First-principles data

According to DD-RSH-CAM, an I_Si center in diamond cubic Si has a nearest-neighbour I–Si distance, charge state +2 of 2.70 Å, a displacement of I from the lattice site in charge state +2 of 0.04 Å, a nearest-neighbour I–Si distance, charge state 0 of 2.69 Å and a displacement of I from the lattice site in charge state 0 of 0.39 Å. According to DD-RSH-CAM, I on Ge's site in zinc-blende GeSi (F-43m) has a nearest-neighbour I–Si distance, charge state +2 of 2.70 Å, a displacement of I from the lattice site in charge state +2 of 0.04 Å, a nearest-neighbour I–Si distance, charge state +1 of 2.71 Å, a displacement of I from the lattice site in charge state +1 of 0.11 Å, a nearest-neighbour I–Si distance, charge state 0 of 2.68 Å and a displacement of I from the lattice site in charge state 0 of 0.18 Å.